{"compound": "Hf2S3", "space_group": "R-3", "method": "r2SCAN", "volume [Å3/atom]": 20.3}
{"compound": "CuMnP2O7", "space_group": "C2", "method": "r²SCAN+U", "remark": "elastically unstable", "mass density [g/cc]": 3.95}
{"compound": "CsRbAl2As2O7", "space_group": "Imm2", "method": "r2SCAN", "electron m* (∥ a) [m_0]": 0.82, "electron effective mass me* along the b direction [m_0]": 1.2, "me* along c [m_0]": 2.4}
{"compound": "AgGa2Al6", "space_group": "C2/c", "method": "r2SCAN", "lightness (L*)": 93, "a*": 0.00, "CIE 1976 b* coordinate": 0.00, "C* (CIELAB color)": 0.00}
{"compound": "Pu2TcH6", "space_group": "Fm-3m", "method": "HSE06", "theoretical bandgap Eg for a single spin orientation [eV]": 3.08}
{"compound": "Sr2Pd3Si5", "space_group": "Ibam", "method": "r2SCAN", "unscreened Drude plasma frequency ħω_p [eV]": 3.49, "minimum principal-axis bare plasma energy ħω_p,min [eV]": 2.94, "lowest plasmon excitation energy [eV]": 15.03, "Q_LSP (−ε′/ε″) at 633 nm": 0.36, "total solar absorptance of an opaque surface [%]": 40, "VLT (10 nm film) [%]": 37}
{"compound": "Ti4MoN4", "space_group": "I4/m", "method": "r2SCAN", "volume [Å3/atom]": 10.4}
{"compound": "Li2MnSnO4", "space_group": "I-4m2", "method": "r²SCAN+U", "m*_DOS (electrons) [m_0]": 0.40, "effective DOS Nc (T = 300 K) [cm^-3]": 6.3e+18, "CB1–CB2 separation within the CBM spin channel [eV]": 3.25, "effective hole mass [m_0]": 4.3, "hole DOS effective mass [m_0]": 5.8, "valence band effective density of states Nv at 300 K [cm^-3]": 3.5e+20}
{"compound": "Y4Rh3Au", "space_group": "P4/mmm", "method": "r2SCAN", "density of states at the Fermi level with spin-orbit coupling [per eV per atom]": 0.50}
{"compound": "ScNbCoRu", "space_group": "P4mm", "method": "r2SCAN", "Js [T]": 0.22, "spin polarization at EF [%]": 70}
{"compound": "NbRu4Ga3", "space_group": "Pmmm", "method": "r2SCAN", "small-sphere absorption in water over the 400–700 nm range [μm²/μm³]": 8.5, "small-sphere absorption in water over the 700–1350 nm range [μm²/μm³]": 5.6}
{"compound": "OsHCl6", "space_group": "P-1", "method": "r²SCAN+rVV10", "me* [m_0]": 5.20}
{"compound": "K2MgPuS4", "space_group": "P2/m", "method": "r2SCAN", "hole effective mass along [010] [m_0]": 0.41, "hole eff. mass (4° from a) [m_0]": 4.0, "mh at 4° to the (001) plane normal [m_0]": 25}
{"compound": "Ti2VPdN", "space_group": "P4/mmm", "method": "r2SCAN", "net spin moment [μ_B/atom]": 0.00}
{"compound": "Pb6LaO7Br", "space_group": "Cmcm", "method": "r²SCAN+rVV10", "theoretical band gap Eg [eV]": 2.18}
{"compound": "ZrCu7Ga5", "space_group": "Imm2", "method": "r2SCAN", "interband contribution to ε2 at 3 eV": 20, "interband contribution to ε2 at 5 eV": 8.8}
{"compound": "MgSn(SO4)2", "space_group": "C2/m", "system": "119Sn Mössbauer spectrum", "method": "r2SCAN", "tin isomer shift referenced to SnO2 or CaSnO3 [mm/s]": 4.68, "nuclear quadrupole splitting of Sn [mm/s]": 0.56, "main component Vzz of the EFG tensor at Sn [×10²¹ V/m²]": -6.72, "ηQ(Sn)": 0.12}
{"compound": "LiAcHf2N4", "space_group": "Cmcm", "method": "r2SCAN", "hole effective mass along the c axis [m_0]": 0.47, "hole mass along the a-axis [m_0]": 1.7, "hole effective mass along [010] [m_0]": 5.3}
{"compound": "Sr5SiSb2", "space_group": "Pnma", "method": "r²SCAN+rVV10", "energy separation between the two highest valence bands [eV]": 0.00}
{"compound": "Ca2V(HPO4)2(PO4)·H2O", "space_group": "C2/c", "method": "r²SCAN+U", "opposite-spin valence band edge below the VBM [eV]": 1.46, "opposite-spin conduction band edge above the CBM [eV]": 1.24}
{"compound": "Ca5Ni2As", "space_group": "I4/mcm", "method": "r2SCAN", "reflectivity at 450 nm [%]": 37, "reflectivity at 550 nm [%]": 39, "reflectivity at 633 nm [%]": 39, "reflectivity at 650 nm [%]": 39}
{"compound": "Ti5Ir4In", "space_group": "P4/mmm", "method": "r2SCAN", "unscreened Drude plasma frequency ħω_p [eV]": 3.55, "minimum principal-axis bare plasma energy ħω_p,min [eV]": 2.43, "lowest plasmon excitation energy [eV]": 12.98, "total solar absorptance of an opaque surface [%]": 45, "VLT (10 nm film) [%]": 14, "hyperbolic bandwidth [eV]": 0.00}
{"compound": "At2Cl", "space_group": "C2", "method": "r²SCAN+rVV10", "volume [Å3/atom]": 39.8}
{"compound": "GeSeCl2", "space_group": "Pnna", "method": "r²SCAN+rVV10", "energy above the ground-state hull [meV per atom]": 14, "cohesive energy per atom [eV atom⁻¹]": 3.17, "mass density [g/cc]": 3.23}